formula; symmetry; method; result
Sn4Cu9Ba (114) surface; I4/mcm, no. 140; r²SCAN; surface energy per unit area 1.01 J m⁻²
Th3Pd5-type Er3Si5; -; r²SCAN; bulk modulus 86 GPa
GaY27B53; P-6m2, no. 187; r²SCAN; "density ρ 5.07 g/cm^3; decomposition energy ΔEd (compound minus competing phases) 20 meV atom⁻¹; atomisation energy per atom 6.08 eV/atom; density of states at the Fermi level 0.29 per eV per atom"
Ti3CAs; Cmcm, no. 63; r²SCAN; E_f -1.03 eV/atom